Computed values

compound  space group  theory  remark  result
ordered ZnSe0.875S0.125  F-43m  DFT-r2SCAN  signs depend on the cell's orientation  ionic part of the EO coefficient r41 0.26 pm/V
rhombohedral bismuth telluride  R-3m  r²SCAN+SOC  The undoped crystal's own electrons and holes change the coefficient by 10 μV/K or more up to 10¹⁹ per cm³ at 300 K, up to 10²⁰ at 600 K and up to 10²⁰ at 900 K, and the second set's often at heavier doping and lower temperature too. Those values hang on the gap, and on giving electrons and holes the same relaxation time. r2SCAN usually makes a gap too narrow. HSE06 gives these bands a gap of 0.10 eV  σ/τ at zero doping and T = 300 K 0.68 ×10¹⁸ per Ω m s; σ/τ at zero doping and T = 600 K 3.6 ×10¹⁸ per Ω m s; σ/τ at zero doping and T = 900 K 7.7 ×10¹⁸ per Ω m s